Simulation summary

Crystal & Symmetry & Theory & Result \\
\hline
B2 HfCo & Pm-3m & revPBE & spin moment of Hf 0.07 μB; spin moment of Co 1.13 μB \\
MgZn2-type HfMn2 & - & DFT-PBE & spin moment of Hf 0.11 μB; spin moment of Mn 1.13 μB \\
C15 HfZn2 & - & AM05 & spin moment of Hf 0.25 μB \\
C15 HfCo2 & - & revPBE & spin moment of Hf 0.15 μB; spin moment of Co 0.87 μB \\